First-principles data

Ga5Pt4Y2 (#69)
functional: r2SCAN
interband ε2 (3 eV): 13
interband ε2 (5 eV): 7.8

Ga3Ge2Mg8 (#65)
functional: r2SCAN
volume: 20.9 Å³ per atom